At the ωB97X-D3(BJ) level, the reactant complex of the gas-phase ligand exchange Mo((CH3)3CN)2(N(CH3)2)2 + BH3 → MoH((CH3)3CN)2(N(CH3)2) + BH2N(CH3)2 (in the singlet electronic state) shows a B-N bond distance (bond that forms during the reaction) of 1.56 Å and a MBO of the B–N bond that forms in the reaction of 0.84.